Computed values

Task: estimate the r²SCAN with semicore states result for a Ga atom (bonded to 4 O at 1.81 to 1.85 Å) in underdense amorphous InGaZnO4 of density 5.24 g/cm³ (no defects, quench #6) (remark: such values missed their lab check; a learned potential made the glass).
Answer: quadrupole coupling C_Q of ⁷¹Ga 11.7 MHz

Task: estimate the r²SCAN result for a Ga atom (bonded to 5 O; 2.41 Å from the defect) at interstitial H (charge -1; as a hydroxyl; nearest metals Ga at 2.4 Å, Ga at 2.4 Å, Ga at 2.8 Å, Ga at 3.0 Å and Ga at 3.3 Å) in amorphous Ga2O3 (remark: such values missed their lab check; a learned potential made the glass; metals trap two of the electrons, and in HSE06 such forms are almost never as stable as charge +1; includes a lasting rearrangement of the glass).
Answer: quadrupole coupling C_Q of ⁷¹Ga 20.1 MHz and field-gradient asymmetry η 0.45